Simulation summary

* the gas-phase dissociative electron attachment e⁻ + Hguan → (CH3)2CHNHC(N(CH3)2)NC(CH3)2 + H⁻, parent molecule: N,N'-diisopropyl-N'',N''-dimethylguanidine: ωB97M-V//ωB97X-D3(BJ) (remark: not checked against measurements) thermodynamic energy threshold E$_{thr}$ at 0 K 3.00 eV
* O vacancy close to the interface between Al$_2$O$_3$ and 4H-SiC(0001), 4.8 Å into the amorphous Al2O3 from interface 1, the Si face, (0001), of 4H-SiC against Al2O3, at a site bonded to 4 Al: HISS (remark: one site in one model; shallow levels aren't counted; a lower structure may be missing) q(E$_F$ = E$_{VBM}$), 4H-SiC 2 e, lowest-formation-energy charge state at the 4H-SiC conduction band minimum 0.00 e
* N3≡Si• dangling bond near the Si$_3$N$_4$/Al$_{0.25}$Ga$_{0.75}$N polar-face interfaces, 1.0 Å into the amorphous Si3N4 from interface 2, the N face, (000-1), of Al0.25Ga0.75N against Si3N4, total charge 0, reaction: among the atoms of Si• + HCl, a step that breaks N-Si and Si-H and forms N-H and Si-Cl: LC-ωPBE (remark: one path at one site in one model; a more direct path may be much lower; the dangling bond's spin starts on another atom; not checked against measurements) transition-state energy relative to the isolated neutral dangling bond and gas-phase HCl 1.24 eV
* gas-phase dissociation TeH(SiMe3)⁺ → TeH⁺ + SiMe3: ωB97M-V//ωB97X-D3(BJ) (remark: not checked against measurements) energy change on dissociation at 0 K 4.11 eV
* W(C$_2$H$_5$)F$_3$(ads) → W(C$_2$H$_5$)F$_2$(ads) + F(ads) on the W(110) surface: RPBE//rev-vdW-DF2 intrinsic activation energy of the surface step, from the adsorbed reactant 0.73 eV
* monoclinic HfO2 (space group P21/c), C on O's site, charge +4, at a 3-fold site of O, C1 symmetry, local vibrational mode: the highest of 3, mainly a stretch of O-C: HSE06 at r2SCAN's lattice (remark: its lab check passed, but had no case like this) ν$_{harm}$ 1371 cm-1
* isolated neutral He–Bi atom pair, lowest electronic state found, relative to the separate atoms: scalar-relativistic ωB97M-V (remark: not checked against measurements; lacks spin-orbit coupling, which matters here) interaction potential at an internuclear distance of 3.25 Å 0.041 eV
* asymmetric 61.9° grain boundary (1 -5 5)/(-7 -1 1) (Σ17) in L12 Al3Lu: r2SCAN + Landauer transport (remark: this method missed its lab check on pure metals' clean boundaries; may depend on the cell's size) area-normalized resistance 1.78 fΩ m², mean electron reflection probability for incidence from the (1 $\bar{5}$ 5) grain 50.1 %, mean electron reflection probability for incidence from the ($\bar{7}$ $\bar{1}$ 1) grain 50.7 %, Landauer–Büttiker conductance per unit area 0.2825 ×10¹⁵ S/m²
* the gas-phase dissociation HfOI2 → HfOI + I: CCSD(T)//ωB97X-D3(BJ) (remark: not checked against measurements) D_0 3.57 eV
* gaseous CoF2(OH), name: difluoro(hydroxo)cobalt: ωB97X-D3(BJ) center-to-ligand Co-F separation 1.730 Å, Co–O distance 1.744 Å, ∠F–Co–F 122 deg, minimum bond angle θ(F–Co–O) 118 deg, max. bond angle F-Co-O 120 deg
* Ga$_{0.75}$Sc$_{0.25}$N in the NaCl (B1) structure containing 2.08% lutetium on the metal sites, stress-free, one quasi-random Ga35Sc12LuN48 cell: r2SCAN (remark: not checked against measurements) a-axis length 4.312 Å
* SiH4 adsorbed on bare Mo(110), coverage 0.89 per nm², intact: rev-vdW-DF2 (remark: the same calculation in r2SCAN+rVV10 missed its lab check; partly dissociated, with a bond stretched by over 18%; at best metastable, as a reacted form is lower in r2SCAN+rVV10) energy of adsorption, negative when adsorption is favorable -2.45 eV
* low-density amorphous structure of InGaZnO$_4$ at 4.75 grams per cubic centimetre, Ga atom (bonded to 4 O; 3.90 Å from the defect) at an O vacancy holding one H (charge -1; as H on metal; the missing O was bonded to 1 In and 2 Ga; nearest metals Ga at 1.6 Å, Ga at 1.8 Å, In at 2.3 Å, Zn at 3.2 Å and Zn at 3.2 Å): r2SCAN (remark: not checked against measurements; a learned potential made the glass; metals trap two of the electrons, and in HSE06 such forms are almost never as stable as charge +1; without the cell's charged background, about 0.2 eV higher per unit of positive charge; with the core hole its sign may differ) initial-state Ga 1s core-level shift (CLS) from the mean Ga binding energy in the defect-free film -0.17 eV, Ga 1s BE shift (initial state only, same atom, defective minus pristine) -0.01 eV
* near-interface interstitial H atom in the Al$_2$O$_3$-on-Al$_{0.25}$Ga$_{0.75}$N(0001) stack, 4.6 Å into the Al0.25Ga0.75N from interface 1, the Ga face, (0001), of Al0.25Ga0.75N against Al2O3, bonded to 1 N at charge +1, bonded to 1 Al + 2 Ga at charge -1: TASK (remark: one site in one model; a metastable level in HSE06; the H stays a proton, with its electrons on the stack's own atoms; its depth differs with its charge; the same calculation in HSE06 missed its lab check) E$_t$ − E$_v$ (0/-1), Al$_{0.25}$Ga$_{0.75}$N 1.40 eV
* oxygen vacancy in amorphous indium–gallium oxide (In:Ga atomic ratio 3:1), Fermi level at the conduction band minimum, against ½O2: HSE06 (remark: a learned potential made the glass; not checked against measurements) standard deviation over samples of the formation energy at the most stable site, charge +2 0.24 eV, standard deviation over samples of the formation energy at the most stable site, charge 0 0.12 eV
* transition state for the gas-phase protolysis reaction SiH(CH$_3$)$_3$ + HCl → SiCl(CH$_3$)$_3$ + H$_2$, singlet path: ωB97X-D3(BJ) forming-bond distance r(H–H) 0.86 Å, Mayer bond order for the newly forming hydrogen–hydrogen bond 0.54